First-principles data

## LiNbO3 (R3c), LiNbO3-type structure, in compression along [0001], other stresses relaxed
r²SCAN results
remark: past the first instability in r2SCAN
Nb-O bond length (most elongated or least shortened bond) under a compressive strain of 18%: 2.069 angstrom
Nb-O bond length (most elongated or least shortened bond) under a compressive strain of 20%: 2.072 angstrom
Nb-O bond length (most elongated or least shortened bond) under a compressive strain of 22%: 2.078 angstrom
Nb-O bond length (most elongated or least shortened bond) under a compressive strain of 24%: 2.088 angstrom
Nb-O bond length (most elongated or least shortened bond) under a compressive strain of 26%: 2.108 angstrom
Nb-O bond length (most elongated or least shortened bond) under a compressive strain of 26.5%: 2.117 angstrom